First-principles data

a-InGaZnO₄ (low density, 5.24 g/cc), In atom (bonded to 6 O; 3.39 Å from the defect) at an O vacancy holding one H (charge -1; as H on metal; the missing O was bonded to 2 Ga and 1 Zn; nearest metals Ga at 1.4 Å, Ga at 1.4 Å, Zn at 1.9 Å, Ga at 3.8 Å and In at 3.8 Å)
functional: r2SCAN
remark: such values missed their lab check, which had only other elements; a learned potential made the glass; metals trap two of the electrons, and in HSE06 such forms are almost never as stable as charge +1
indium-115 quadrupolar coupling C_Q: -128 MHz
η_Q: 0.87